{"compound": "A15 Cr₃Ge", "system": "Al_Ge center, 1/8 substitution", "method": "DFT-r2SCAN", "lattice constant a [Å]": 4.548, "mean distance from the doped site to its 12 nearest neighbours [Å]": 2.545, "change in volume per atom [%]": 0.115}
{"compound": "orthorhombic CdNa₂Sb₂Yb", "space_group": "Pmc2₁", "system": "Ga_Cd center, 1/4 substitution", "method": "DFT-PBEsol", "lattice constant a [Å]": 4.640, "lattice constant b [Å]": 9.107, "lattice constant c [Å]": 7.528, "mean distance from the doped site to its 4 nearest neighbours [Å]": 2.812, "change in volume per atom [%]": -0.825}
{"compound": "BaSrBiSbO6", "space_group": "R3", "system": "La substituting for Ba, 1 in 4", "method": "DFT-r2SCAN", "lattice constant a [Å]": 6.055, "lattice constant c [Å]": 14.50, "mean distance from the doped site to its 3 nearest neighbours [Å]": 2.402, "change in volume per atom [%]": 0.362}
{"compound": "triclinic Ge₄Sn₃", "space_group": "P1", "system": "Mn_Sn center (site 2 of 6), 1/12 substitution", "method": "DFT-r2SCAN", "lattice constant a [Å]": 4.172, "lattice constant b [Å]": 9.767, "lattice constant c [Å]": 10.42, "mean distance from the doped site to its 4 nearest neighbours [Å]": 2.607, "change in volume per atom [%]": -1.811}